Simulation summary

Compound	Symmetry	Case	Functional	Remark	Result
trigonal Ba₃Y₂MoO₉	P-3m1	neutral oxygen monovacancy (6-fold site), 30-atom cell	r2SCAN	doubtful	total spin magnetic moment of the cell 2 μ_B; highest spin moment of any atom 0.422 μ_B
ZnSe	-	ruthenium substitutional on zinc, 1 in 16	OFR2	doubtful: a missing or small moment may come from starting with too little spin, or none	total spin magnetic moment of the cell 2 μ_B; highest spin moment of any atom 1.367 μ_B
RbK2H2F	I4/mmm	neutral F vacancy, 30-atom cell	PBEsol	-	total spin magnetic moment of the cell 1.002 μ_B; highest spin moment of any atom 0.019 μ_B
tetragonal Cs₂YbCl₄	I4/mmm	neutral cesium monovacancy, 35-atom cell	SOGGA	4f moments left out	total spin magnetic moment of the cell 0.998 μ_B; highest spin moment of any atom 0.070 μ_B
rhombohedral KCrSeTe	R3m	neutral potassium monovacancy, 28-atom cell	r2SCAN	doubtful: the moment doesn't fit the electron count, so bands are partly filled on this k-mesh	total spin magnetic moment of the cell 20.44 μ_B; highest spin moment of any atom 3.233 μ_B
rhombohedral RbIrTe₂	R-3m	ruthenium substitutional on iridium, 1 in 7	PBEsol+SOC	doubtful	total spin magnetic moment of the cell 0.106 μ_B; highest spin moment of any atom 0.013 μ_B
Mg2Zn2Se3Te	Cm	neutral Mg vacancy (site 1 of 2), 32-atom cell	r2SCAN	doubtful: the moment doesn't fit the electron count, so bands are partly filled on this k-mesh	total spin magnetic moment of the cell 1.496 μ_B; highest spin moment of any atom 0.422 μ_B
triclinic MnBi₂Te₄	P-1	neutral bismuth antisite on the tellurium site (site 3 of 4), 28-atom cell	r²SCAN+rVV10	not the ground state	total spin magnetic moment of the cell 19 μ_B; highest spin moment of any atom 4.543 μ_B
monoclinic PbCd₃Se₂Te₂	Cm	arsenic substitutional on tellurium (next to 4 Cd), 1 in 8	HSE06	doubtful	total spin magnetic moment of the cell 0.003 μ_B; highest spin moment of any atom 0.001 μ_B
monoclinic CsSiP₂O₇F	P2₁	gallium substitutional on silicon, 1 in 4	r2SCAN	-	total spin magnetic moment of the cell 1 μ_B; highest spin moment of any atom 0.097 μ_B
hexagonal Co₅Al	P-62m	neutral cobalt monovacancy (next to 3 Al and 9 Co), 36-atom cell	r2SCAN	doubtful	total spin magnetic moment of the cell 47.94 μ_B
orthorhombic Fe₂PdAl₂B₂	Cmmm	neutral boron monovacancy, 35-atom cell	PBEsol	doubtful	total spin magnetic moment of the cell 9.129 μ_B
AlSb	-	lead substitutional on aluminum, 1 in 27	LDA	doubtful	total spin magnetic moment of the cell 0.000 μ_B; highest spin moment of any atom 0.000 μ_B
monoclinic MgZn₇O₈	C2	neutral zinc monovacancy (site 2 of 4), 32-atom cell	r2SCAN	-	total spin magnetic moment of the cell 2 μ_B; highest spin moment of any atom 0.354 μ_B
orthorhombic K₇TaAs₄	Pmn2₁	neutral arsenic monovacancy (8-fold site), 24-atom cell	LDA	-	total spin magnetic moment of the cell 1 μ_B; highest spin moment of any atom 0.278 μ_B
tetragonal Rb₂MgCl₂Br₂	I4/mmm	neutral bromine monovacancy, 35-atom cell	PBEsol+D3	-	total spin magnetic moment of the cell 1 μ_B; highest spin moment of any atom 0.461 μ_B